DFT results

| Crystal | Symmetry | Method | Remark | Formation energy [eV atom⁻¹] |
|---|---|---|---|---|
| AlGa3PSb3 | #38 | LDA | doubtful: it includes the strain energy of another functional's geometry | -0.14 |
| Zn3HgS2Se2 | #38 | PBEsol+D3(BJ) | doubtful: it includes the strain energy of another functional's geometry | -0.57 |
| ScGa4AlSb6 | P3m1 | r²SCAN+D3(BJ)+SOC | - | -0.25 |
| ZnLiKS2 | #119 | SOGGA | - | -1.10 |
| Al4NiRu3 | #47 | BLYP | doubtful: it includes the strain energy of another functional's geometry | -0.68 |
| ZnMoS4 | P2/c | r²SCAN+rVV10+SOC | - | -0.53 |
| WMo2Mn6 | #69 | GAM | doubtful | 0.22 |
| V8N | #225 | optB86b-vdW | doubtful: it includes the strain energy of another functional's geometry | -0.17 |
| Ga2InBP4 | #6 | r2SCAN | - | -0.24 |
| BaCs2H4 | #139 | PET-MAD-S 1.6+D3(BJ) (machine-learned potential) | - | -0.35 |
| MoVN | #74 | GAM | - | -0.15 |
| SnAgSc2 | #225 | r2SCAN | - | -0.50 |
| YZn2Al | R-3m | MS-B86bl | doubtful: it includes the strain energy of another functional's geometry | -0.34 |
| MgBa2Te2F2 | #115 | PBEsol | - | -2.44 |
| Cs2TeS2 | #36 | PET-OMat-S (machine-learned potential) | - | -0.85 |
| AlGaPAs | #160 | PBEsol | - | -0.41 |